Calculated properties

With DFT-PBE, we obtain for NaI in Fm-3m (+0.5% biaxial strain in the (111) plane) an average electron effective mass of 0.28 m_0.
With DFT (LDA), we obtain for ordered MoS0.5Se1.5 in No. 156 ((0001) biaxial strain, ε = -1%) a harmonic average of the effective mass of holes over crystal directions of 1.023 m_0, a strain energy Es of 2.939 meV atom⁻¹ and an average in-plane stress (tensile positive) of -2.590 GPa.
Calculations on Sc3InGa2N6 in No. 156 (-3.6% (0001) biaxial strain, out-of-plane dimension fixed) with WC yield a calculated lowest direct bandgap of 1.300 eV.
Calculations on ordered Hf0.5Ti0.5GeSi in No. 5 with DFT-PBEsol yield a lattice constant a of 4.994 Å, a lattice constant b of 8.526 Å, a unit cell dimension c of 5.058 Å, a theoretical density of 7.583 g cm⁻³, an average nearest-neighbor distance of 2.617 Å and a β angle of the conventional unit cell of 119.5 degrees.